Calculated properties

Calculations on AuSn4 [Ccce] with PW91 yield a DOS near EF (about ±0.2 eV) of 0.410 states/eV per atom.

With r2SCAN meta-GGA, we obtain for NiTi austenite a DOS near EF (about ±0.2 eV) of 1.267 states/eV per atom and an avg. Fermi velocity vF of 3.579 10⁵ m/s.

With DFT-LDA, we obtain for WReS4 [P-6m2] a DOS near EF (about ±0.2 eV) of 0.609 states/eV per atom.

Calculations on PtNiSi2 [Pmc21] with r2SCAN meta-GGA yield a DOS near EF (about ±0.2 eV) of 0.219 states/eV per atom.

With r2SCAN+rVV10, we obtain for PtOTe [P3m1] a DOS near EF (about ±0.2 eV) of 0.077 states/eV per atom.

Calculations on TaNbCo6 [P4/mmm] with r2SCAN meta-GGA yield a DOS near EF (about ±0.2 eV) of 0.878 states/eV per atom.

With DFT (PBE), we obtain for MoSb2 [Pnnm] a DOS near EF (about ±0.2 eV) of 0.795 states/eV per atom.

With WC, we obtain for WTiS3Se [P3m1] (at 6 GPa) a DOS near EF (about ±0.2 eV) of 0.293 states/eV per atom.

Calculations on NbPtSe4 [P2/m] with r2SCAN+D3(BJ) yield a DOS near EF (about ±0.2 eV) of 0.551 states/eV per atom.

With SCAN, we obtain for Sb2GaP3 [P3m1] (with the lattice vectors of In2GaP3) a DOS near EF (about ±0.2 eV) of 0.472 states/eV per atom.

Calculations on Y2FeAlO6 [P4/mmm] (pressurized to 12 GPa) with revTPSS yield a DOS near EF (about ±0.2 eV) of 0.261 states/eV per atom, an electron spin polarization in an energy window around EF of -86.93 % and a maximum local spin moment of 0.973 Bohr magnetons.

With DFT (PBE), we obtain for BaSrPb6 [Fm-3m] (remark: doubtful) a DOS near EF (about ±0.2 eV) of 0.365 states/eV per atom.

Calculations on Ba2PbSnO6 [P4/mmm] (on the lattice of Sr2PbSnO6) with DFT (PBE) (remark: doubtful) yield a DOS near EF (about ±0.2 eV) of 0.044 states/eV per atom.

With DFT-LDA, we obtain for a sheet of GeSb2S4 (on the lattice of GeSb2Se4) (remark: doubtful) a DOS near EF (about ±0.2 eV) of 0.154 states/eV per atom.

With DFT (PBE), we obtain for Co2PdPtCu4 [P4mm] ((001) in-plane biaxial strain of +0.75%) a DOS near EF (about ±0.2 eV) of 0.752 states/eV per atom, an electron spin polarization in an energy window around EF of -51.54 %, a maximum local spin moment of 1.789 Bohr magnetons, an energy relative to the unstrained structure of 0.615 meV atom⁻¹ and a direction-averaged in-plane stress σip (positive for tension) of 1.074 GPa.

Calculations on a sheet of Fe2STe with PBE+U (remark: doubtful: a missing or small moment may come from starting with too little spin, or none) yield a DOS near EF (about ±0.2 eV) of 0.729 states/eV per atom.

With WC, we obtain for half-Heusler IrMnSb [F-43m] (+2.25% biaxial strain in the (111) plane) a DOS near EF (about ±0.2 eV) of 0.467 states/eV per atom, an avg. Fermi velocity vF of 4.093 10⁵ m/s, an electron spin polarization in an energy window around EF of 56.95 % and a maximum local spin moment of 3.194 Bohr magnetons.

Calculations on Ti2CuAl [Cmmm] (+3.6% strain along [100], no Poisson relaxation) with DFT (PBE) yield a DOS near EF (about ±0.2 eV) of 1.133 states/eV per atom, an avg. Fermi velocity vF of 2.753 10⁵ m/s, an energy relative to the unstrained structure of 9.508 meV atom⁻¹ and a uniaxial tensile stress (negative in compression) of 5.207 GPa.

Calculations on TiVCSn [Pmm2] (pressurized to 10 GPa) with DFT (PBEsol) yield a DOS near EF (about ±0.2 eV) of 0.819 states/eV per atom.

Calculations on CoZnO2 [P3m1] (-3% biaxial strain in the (0001) plane) with PW91 (remark: not the ground state; doubtful: the average over energy may be far from the value at the Fermi level itself, and can even change the other way) yield a DOS near EF (about ±0.2 eV) of 0.371 states/eV per atom.

Calculations on ZrMoS4 [P-6m2] with rSCAN (remark: doubtful) yield a DOS near EF (about ±0.2 eV) of 0.140 states/eV per atom.

Calculations on Mg6CuSb [Amm2] with DFT (PBEsol) yield a DOS near EF (about ±0.2 eV) of 0.318 states/eV per atom.

Calculations on beta1-SiNi3 with r2SCAN meta-GGA (remark: doubtful) yield a DOS near EF (about ±0.2 eV) of 0.459 states/eV per atom.

With optB88-vdW, we obtain for dhcp Au a DOS near EF (about ±0.2 eV) of 0.276 states/eV per atom.

With DFT (PBE), we obtain for Ba2TiNbO6 [P4/mmm] a DOS near EF (about ±0.2 eV) of 0.223 states/eV per atom.

With r2SCAN meta-GGA, we obtain for ZrTiMo2Si4 [Pmm2] (-2% axial strain in the [001] direction) a DOS near EF (about ±0.2 eV) of 0.510 states/eV per atom and a uniaxial tensile stress (negative in compression) of -2.554 GPa.

Calculations on a sheet of TaWSe4 (+1% uniaxial strain in its plane, at right angles to a shortest lattice vector) with DFT (PBEsol) yield a DOS near EF (about ±0.2 eV) of 0.534 states/eV per atom.

With DFT (PBE), we obtain for PtPd2NiGe4 [Pm] (-0.5% axial strain in the [100] direction) a DOS near EF (about ±0.2 eV) of 0.326 states/eV per atom, an energy relative to the unstrained structure of 0.125 meV atom⁻¹ and a uniaxial tensile stress (negative in compression) of -0.570 GPa.

Calculations on Mo2Ru3 [R-3m] with DFT (PBE) yield a DOS near EF (about ±0.2 eV) of 1.248 states/eV per atom.

With PBE+D3(BJ), we obtain for LaVN2Br2 [Pmm2] (remark: doubtful) a DOS near EF (about ±0.2 eV) of 0.148 states/eV per atom.

With PBE+D3(BJ), we obtain for PbTiCSn [Pmm2] (remark: doubtful: the average over energy may be far from the value at the Fermi level itself, and can even change the other way) a DOS near EF (about ±0.2 eV) of 0.611 states/eV per atom.

With RPBE, we obtain for Nb2AsP [Imm2] (remark: doubtful) a DOS near EF (about ±0.2 eV) of 0.171 states/eV per atom.